| crystal | symmetry | theory | formation energy per atom [eV per atom] |
|---|---|---|---|
| CoMnGe | P-62m | PET-OMat-S (machine-learned potential) | -0.22 |